Computed values

bismuth metasilicate (#36) by DD-r2SCANH → computed smallest direct gap 4.817 eV
AlBAs2 (#115) by DFT-HSE06 → computed smallest direct gap 1.199 eV